First-principles data

Formula  System  Theory  Remark  Energy of the heaped or upright form less the flat-lying form [eV]
Sb_3/α-cristobalite SiO2(101), F coverage 4.9 per nm²  not reacted with the substrate  rev-vdW-DF2  the same calculation in r2SCAN+rVV10 missed its lab check  0.03
Sb_6 cluster on the clean α-Al2O3(0001) surface  not reacted with the substrate  HSE06+D3(BJ)//r2SCAN+rVV10  the same calculation in r2SCAN+rVV10 missed its lab check; the flat form isn't level  -0.80
a 6-atom Cu cluster on monolayer WS2  unreacted with the surface  rev-vdW-DF2  the same calculation in r2SCAN+rVV10 missed its lab check; the flat form isn't level  -0.16
Ni_5 on O-terminated TiN(111), O filling every site of the next N layer  not reacted with the substrate  RPBE  the same calculation in r2SCAN+rVV10 missed its lab check; an idealized termination  -0.87
AlN(10-10)-supported Au_2 cluster (bare support)  not reacted with the substrate  rev-vdW-DF2  the same calculation in r2SCAN+rVV10 missed its lab check  0.83
Al_4 on unpassivated Si(100) p(2×2) (buckled-dimer reconstruction)  not reacted with the substrate  HSE06+D3(BJ)//r2SCAN+rVV10  the same calculation in r2SCAN+rVV10 missed its lab check; the flat form isn't level  1.67
Zn ad-cluster of 2 atoms on W(110)  not reacted with the substrate  RPBE  the same calculation in r2SCAN+rVV10 missed its lab check  0.87
5-atom Ir nanocluster on a single-layer 1T-PtSe2 nanosheet  not reacted with the substrate  r2SCAN+rVV10  this method missed its lab check; rests on an intact structure that is metastable against reacting with the surface; the program warned about an electronic state  -1.25
Ni_4 on monolayer h-BN  not reacted with the substrate  PBEsol  the same calculation in r2SCAN+rVV10 missed its lab check  -1.49
Sb_4 cluster adsorbed on a freestanding MoS2 monolayer with a top-side S vacancy concentration of 1/16  not reacted with the substrate  r2SCAN+rVV10  this method missed its lab check; the flat form isn't level  -2.25
GaN(10-10)-supported Ru_5 cluster (bare support)  not reacted with the substrate  PBEsol  the same calculation in r2SCAN+rVV10 missed its lab check; a larger cell may hold a lower, longer shape  0.72
a 5-atom Mo cluster on monolayer WSe2  unreacted with the surface  PBEsol  the same calculation in r2SCAN+rVV10 missed its lab check  -1.77